Calculated properties

Nb4Ta2C3 (Cm), substitutional tungsten on the niobium site (site 4 of 4), site fraction 1/12; HSE06; substitutional energy 0.81 eV
(11-20) NiRuTa2Si2 surface (R3m), film thickness 4.1 Å; PBEsol; VBM depth below vacuum 4.39 eV
Ta5Te2, nanosheet; r2SCAN; density of states within about 0.4 eV of the Fermi energy 0.633 states/eV per atom
(010) Ir3Ti4 surface (P-1), film thickness 11.5 Å; HISS; theoretical energy band gap 0.00 eV
(010) CuScSrTe3 surface (P2_1/m), film thickness 4.2 Å; HSEsol; E_vac − E_CBM 3.10 eV
Y3RhIn3Ge2 (P-62m); HSE06; theoretical energy band gap 0.00 eV
ZnIrMg4 (I4/mcm), substitutional platinum on the iridium site, site fraction 1/8; r2SCAN; density of states within about 0.4 eV of the Fermi energy 0.380 states/eV per atom
Zn3Pt2Sr (P6/mmm); r2SCAN+D3(BJ); density of states within about 0.4 eV of the Fermi energy 0.357 states/eV per atom
SnIn3Ag10Sb2 (Pm), neutral vacancy on the indium sublattice (next to 12 Ag), relative to the pure elements, supercell of 32 atoms; HSE06 (remark: doubtful: it includes the strain energy of another functional's geometry); E_form 0.45 eV
(11-20) MgAs2O6 surface (P-31m), film thickness 7.2 Å; HSEsol; VBM depth below vacuum 8.88 eV
Mg2Cd3S4Te (R3m), (11-20) surface, 8.3 Å film; HSE06; average nearest-neighbor distance ⟨dNN⟩ 2.476 Å; film thickness (nucleus to nucleus) 7.420 Å; separation of the closest pair of atoms 2.376 Å
cubic perovskite BaNbO3 (Pm-3m); HSE06; density of states within about 0.4 eV of the Fermi energy 0.212 states/eV per atom
PtSnSe4 (P-3m1), neutral selenium on the platinum site, 24-atom supercell; optB88-vdW; density of states within about 0.4 eV of the Fermi energy 0.238 states/eV per atom
(010) magnesium telluride surface (Pmmn), film thickness 21.0 Å; SCAN+rVV10; VBM depth below vacuum 6.01 eV
Pt3Mn (P6_3/mmc); GAM; density of states within about 0.4 eV of the Fermi energy 0.862 states/eV per atom; near-EF spin polarization 7.60 %; max. atomic spin moment ms 3.963 Bohr magnetons; vs measured: Pt3Mn (Pm-3m): ordered moment = 3.72 μB (for Mn, Mn site, incompletely ordered alloy, polarized neutron diffraction)
(11-20) Pd2HfP2 surface (P-3m1), film thickness 3.9 Å; r2SCAN; surface energy per unit area 1.14 J/m^2